DFT results

Cd2Rb2SeTe2 (No. 12) was studied in r2SCAN+rVV10, where its calculated smallest direct gap equals 1.80 eV and its calculated band-gap energy (incl. SOC) equals 1.67 eV.
Within HSE06, (C2H6OS)(CH2Cl2) (No. 2) is found to have a calculated smallest direct gap of 5.27 eV and a calculated band-gap energy (incl. SOC) of 5.24 eV.
Within HSE06, Cl8PaRbTl2 (No. 10) is found to have a calculated smallest direct gap of 2.43 eV, a calculated band-gap energy (incl. SOC) of 2.28 eV and a calculated smallest direct gap including spin–orbit coupling (SOC) of 2.30 eV.
F3Fe5O7 (No. 31) was studied in HSE06, where its calculated smallest direct gap equals 1.36 eV.
HfN2OZr (No. 107) was studied in HSE06, where its calculated smallest direct gap equals 3.19 eV, its calculated band-gap energy (incl. SOC) equals 2.85 eV and its calculated smallest direct gap including spin–orbit coupling (SOC) equals 3.12 eV.
AcCl8Fe2 (No. 2) was studied in HSE06, where its calculated smallest direct gap equals 2.25 eV and its calculated band-gap energy (incl. SOC) equals 1.44 eV.
Within r2SCAN+U, F6LiMoRb2 (No. 225) is found to have a calculated smallest direct gap of 5.02 eV.
SrLaAgTeS2 (Cmcm) was studied in r2SCAN+rVV10, where its calculated smallest direct gap equals 1.48 eV and its calculated band-gap energy (incl. SOC) equals 1.42 eV.
Within HSE06, primitive-mixed CuAu Cu2S4SnZn is found to have a calculated smallest direct gap of 1.05 eV, a calculated band-gap energy (incl. SOC) of 0.98 eV and a calculated smallest direct gap including spin–orbit coupling (SOC) of 1.04 eV.
Within HSE06, AlMnO5Sr2 (No. 46) is found to have a calculated smallest direct gap of 2.99 eV.
Within HSE06, C6H12BNO6 (No. 20) is found to have a calculated smallest direct gap of 6.65 eV and a calculated band-gap energy (incl. SOC) of 6.65 eV.
CuPt-ordered Ga0.5Al0.5As was studied in GW (G0W0 from r2SCAN), where its calculated smallest direct gap equals 1.92 eV, its quasiparticle renormalization factor Z at the VBM equals 0.78, its quasi-particle pole strength at the conduction band bottom equals 0.79, its calculated band-gap energy (incl. SOC) equals 1.82 eV and its calculated smallest direct gap including spin–orbit coupling (SOC) equals 1.82 eV.
Cs2NbNiS4 (No. 70) was studied in HSE06, where its calculated smallest direct gap equals 2.58 eV.
ordered In0.5Ga0.5S (No. 140) was studied in HSE06, where its calculated smallest direct gap equals 0.58 eV, its calculated band-gap energy (incl. SOC) equals 0.45 eV and its calculated smallest direct gap including spin–orbit coupling (SOC) equals 0.56 eV.
Within HSE06, AlSeSi (No. 166) is found to have a calculated smallest direct gap of 2.35 eV and a calculated band-gap energy (incl. SOC) of 1.75 eV.
Within HSE06, AcCoO5Sr2 (No. 140) is found to have a calculated smallest direct gap of 2.70 eV and a calculated band-gap energy (incl. SOC) of 2.70 eV.
N2NaNb (No. 166) was studied in HSE06, where its calculated smallest direct gap equals 2.22 eV and its calculated band-gap energy (incl. SOC) equals 1.89 eV.
Within HSE06, Cs2PdSe8 (I41/acd) is found to have a calculated smallest direct gap of 2.05 eV and a calculated band-gap energy (incl. SOC) of 2.05 eV.
Within HSE06, C22H13IO2 (P-1) is found to have a calculated smallest direct gap of 3.57 eV, a calculated band-gap energy (incl. SOC) of 3.51 eV and a calculated smallest direct gap including spin–orbit coupling (SOC) of 3.56 eV.
CoC4N2H4Cl2 (No. 65) was studied in HSE06, where its calculated smallest direct gap equals 3.10 eV.
Within HSE06, Mg2PH (R-3m) is found to have a calculated smallest direct gap of 3.58 eV and a calculated band-gap energy (incl. SOC) of 2.66 eV.
Within HSE06, O6P2Pb (No. 14) is found to have a calculated smallest direct gap of 5.90 eV, a calculated band-gap energy (incl. SOC) of 5.47 eV and a calculated smallest direct gap including spin–orbit coupling (SOC) of 5.47 eV.
F4HK5 (No. 166) was studied in HSE06, where its calculated smallest direct gap equals 5.78 eV and its calculated band-gap energy (incl. SOC) equals 4.64 eV.
Within HSE06, NaLa5Se8 (I-4) is found to have a calculated smallest direct gap of 2.40 eV, a calculated band-gap energy (incl. SOC) of 2.23 eV and a calculated smallest direct gap including spin–orbit coupling (SOC) of 2.23 eV.
Within HSE06, C17H14Cl2N2O2 (No. 2) is found to have a calculated smallest direct gap of 2.17 eV and a calculated band-gap energy (incl. SOC) of 2.02 eV.
Na3PrTb2Te6 (C2/m) was studied in HSE06 (remark: 4f levels left out), where its calculated smallest direct gap equals 2.34 eV, its calculated band-gap energy (incl. SOC) equals 1.43 eV and its calculated smallest direct gap including spin–orbit coupling (SOC) equals 2.21 eV.
Within HSE06, Al2As3Na2 (No. 14) is found to have a calculated smallest direct gap of 1.86 eV and a calculated band-gap energy (incl. SOC) of 1.80 eV.
Within HSE06, Ce2Hf2O7 (No. 227) is found to have a calculated smallest direct gap of 3.80 eV.
Within HSE06, Br4Cl2Tl2Zr (No. 12) is found to have a calculated smallest direct gap of 3.78 eV, a calculated band-gap energy (incl. SOC) of 3.60 eV and a calculated smallest direct gap including spin–orbit coupling (SOC) of 3.72 eV.
Bi2ZnTiO6 (P4mm) was studied in HSE06, where its calculated smallest direct gap equals 3.24 eV, its calculated band-gap energy (incl. SOC) equals 1.95 eV and its calculated smallest direct gap including spin–orbit coupling (SOC) equals 2.98 eV.
BaS4Y2 (No. 62) was studied in HSE06, where its calculated smallest direct gap equals 2.65 eV and its calculated band-gap energy (incl. SOC) equals 2.64 eV.
Br6CaInRb (No. 163) was studied in HSE06, where its calculated smallest direct gap equals 4.14 eV, its calculated band-gap energy (incl. SOC) equals 3.99 eV and its calculated smallest direct gap including spin–orbit coupling (SOC) equals 3.99 eV.